Simulation summary

formula & symmetry & system & theory & remark & result \\
\hline
Mg2TiPd9 & P4/mmm, #123 & neutral point defect Pd_Mg, relative to the pure elements, supercell of 48 atoms & DFT-HSE06 & doubtful: it includes the strain energy of another functional's geometry & energy of formation 1.87 eV \\
Mg2Rh2Si & P4/mbm & (100) surface, 9.1 Å film & DFT-r2SCAN & - & surface energy per unit area 1.94 J/m^2 \\